We ran r2SCAN+rVV10 shifted to the HSE06 gap on C12H14N4O3 (space group P-1) and found that its photon energy hν at the 1 per micron onset of direct absorption is 4.88 eV, its computed excess of the optical onset over the energy gap is 0.03 eV, its photon energy hν at the 10 per micron onset of direct absorption is 4.88 eV, its optical absorption coefficient for vertical transitions at a wavelength of 589 nm is 0.00 per μm and its ideal solar cell efficiency for a 0.5 μm thick absorber with direct absorption only is 0.0 %.
We ran DFT-r2SCAN on MgFe4B4 (space group P42/n) and found that its Fe 3d PDOS at E_F (states/eV/Fe atom) is 0.35 and its B 2p PDOS at E_F (states/eV/B atom) is 0.059.
We ran DFT-r2SCAN on SrRhPtGa2 (space group I-4m2) and found that its volume-normalised absorption cross-section of a small spherical particle in water over 400–700 nm is 23 μm²/μm³ and its volume-normalised absorption cross-section of a small spherical particle in water over 700–1350 nm is 6.6 μm²/μm³.
When Sr2CoCuSn4 (space group Amm2) is calculated with DFT-r2SCAN, the Co-site μ_spin magnitude (incl. SOC) is 1.52 Bohr magnetons.
We ran r2SCAN+rVV10 on NiSbSe4 (space group P2/m) and found that its K_0 is 40 GPa.
We ran r2SCAN+rVV10 on La6P5F (space group C2/m) and found that its shortest La–P distance is 2.95 Å and its shortest La–F distance is 2.98 Å.
We ran DFT-r2SCAN on BaLaAu10 (space group Pmmm) and found that its real relative permittivity (n² − k²) at 633 nm is -6.8 and its imaginary dielectric function ε_2(633 nm) is 10.
We ran DFT-r2SCAN on V2Ni6Cu (space group P42/mnm) and found that its real relative permittivity (n² − k²) at 633 nm is 5.4 and its imaginary dielectric function ε_2(633 nm) is 42.
We ran DFT-r2SCAN on VW3P8 (space group Cm) and found that its shear modulus G is 127 GPa, its tensile modulus is 310 GPa, its Poisson's ratio σ is 0.22, its density ρ is 8.13 g cm⁻³, its inverse volume compressibility is 183 GPa and its universal anisotropy index A^U is 0.27.
When ScCoPtIn (space group F-43m) is calculated with DFT-r2SCAN, the interband contribution to ε_2 at 3 eV is 12 and the interband contribution to ε_2 at 5 eV is 9.1.
When Ta3RuRh2 (space group P4/mmm) is calculated with DFT-r2SCAN, the average interband contribution to Im(ε) in the 800–2500 nm range is 31.
When Ca4Al6WO16 (space group I-43m) is calculated with r2SCAN + spin-orbit coupling, the spin-orbit-induced spin splitting in the valence band is 0.00 meV and the spin-orbit-induced spin splitting in the conduction band is 0.00 meV.
When dinickel germanide (space group P21/m) is calculated with DFT-HSE06, the computed electronic band gap is 0.00 eV.
When Se (P3121) is measured, the band gap is 1.8 eV (0 K). When selenium (space group Cc) is calculated with DFT-r2SCAN, the non-SOC r2SCAN band gap is 1.57 eV.
When Sr4CoNbO8 (space group Cmmm) is calculated with r2SCAN+U, the enthalpy of formation is -2.90 eV atom⁻¹.
We ran DFT-r2SCAN on Ta4ZnSi (space group I422) and found that its plasma energy is 3.96 eV, its Fermi velocity v_F (rms) is 4.33 ×10⁵ m/s, its figure of merit ρ_0λ is 13.9 ×10⁻¹⁶ Ω m², its ħω_p,min is 3.29 eV, its ω_p,max is 5.03 eV and its figure of merit ρλ along the optimal transport axis is 9.34 ×10⁻¹⁶ Ω m².
We ran DFT-r2SCAN on Zr5ZnSb2 (space group I4/mcm) and found that its wavelength at the reflectance minimum is 400 nm and its dip reflectivity R_dip is 37 %.
When the 119Sn Mössbauer spectrum of Mg14AlSn (space group Amm2) is calculated with DFT-r2SCAN, the Sn isomer shift δ (vs. CaSnO3 or SnO2) is 2.26 mm/s, the quadrupole splitting ΔE_Q of Sn is -0.25 mm/s, the Sn-site V_zz is 2.66 ×10²¹ V/m² and the asymmetry parameter of the electric field gradient at Sn is 0.93.
We ran DFT-r2SCAN on Sr3Mg2Au4Ga2 (space group P-3m1) and found that its atomic volume is 25.6 Å3/atom.
We ran DFT-r2SCAN on MnPd2Pt9 (space group P4/mmm) and found that its shortest Mn–Pt distance is 2.75 Å, its minimum Pt–Pt interatomic distance is 2.75 Å and its shortest Pd–Pt distance is 2.77 Å.
We ran DFT-r2SCAN on Ca4NiSn8 (space group Pmm2) and found that its optical reflectivity R at 450 nm is 52 %, its optical reflectivity R at 550 nm is 60 %, its optical reflectivity R at 633 nm is 69 % and its optical reflectivity R at 650 nm is 70 %.
When Nb2Cr3B4 (space group P21/c) is calculated with DFT-r2SCAN, the plasma energy is 3.18 eV, the Fermi velocity v_F (rms) is 2.86 ×10⁵ m/s, the figure of merit ρ_0λ is 14.8 ×10⁻¹⁶ Ω m², the ħω_p,min is 2.97 eV, the ω_p,max is 3.43 eV and the figure of merit ρλ along the optimal transport axis is 12.9 ×10⁻¹⁶ Ω m².
We ran DFT-r2SCAN on VWIr6 (space group P-6m2) and found that its V 3d PDOS at E_F (states/eV/V atom) is 0.69, its W 5d PDOS at E_F (states/eV/W atom) is 0.39 and its Ir 5d PDOS at E_F (states/eV/Ir atom) is 0.42.
When Tl2BaCeF8 (space group Pmmm) is calculated with r2SCAN + spin-orbit coupling, the spin-orbit-induced spin splitting in the valence band is 0.00 meV, the spin-splitting coefficient α_VB is 0.00 eV Å, the spin-orbit-induced spin splitting in the conduction band is 0.00 meV and the linear spin-splitting coefficient of the conduction band is 0.00 eV Å.
We ran DFT-r2SCAN on Pd12Sn3Te (space group P4/mmm) and found that its CIELAB lightness L* is 85, its a* is -1, its color parameter b* is 2 and its colour coordinate C* (CIELAB) is 2.
We ran DFT-r2SCAN on YSc2Al2 (space group Cmcm) and found that its atomic volume is 22.1 Å3/atom.
We ran r2SCAN shifted to the HSE06 gap on SrZrO3 (space group C2/m) and found that its refractive index along the b axis at 589 nm is 1.92, its 589 nm refractive index for polarization 37° off the c-axis is 1.92 and its n (λ = 589 nm, E at 30° to a) is 1.97.
We ran DFT-r2SCAN on YHfFe10 (space group Pmmm) and found that its plasma energy is 3.88 eV, its Fermi velocity v_F (rms) is 3.98 ×10⁵ m/s, its figure of merit ρ_0λ is 15.5 ×10⁻¹⁶ Ω m², its ħω_p,min is 3.44 eV, its ω_p,max is 4.22 eV and its figure of merit ρλ along the optimal transport axis is 12.8 ×10⁻¹⁶ Ω m².
When Ti2TaSe6 (space group P-31m) is calculated with r2SCAN+rVV10, the wavelength at the reflectance minimum is 470 nm and the dip reflectivity R_dip is 23 %.
When Ti4AlC2Sb (space group P-6m2) is calculated with DFT-r2SCAN, the average volume of titanium atoms by Bader partitioning is 9.9 Å³, the average volume of aluminum atoms by Bader partitioning is 23.3 Å³, the average volume of carbon atoms by Bader partitioning is 13.6 Å³ and the average volume of antimony atoms by Bader partitioning is 25.0 Å³.
We ran DFT-r2SCAN on Sc5CoIr4 (space group P4/mmm) and found that its Co-site μ_spin magnitude (incl. SOC) is 1.31 Bohr magnetons and its total m_s (with SOC) is 0.42 μB per formula unit.
We ran DFT-r2SCAN on Hf3Ti3CoTe2 (space group P-62m) and found that its density of states at the Fermi level is 0.63 per eV per atom.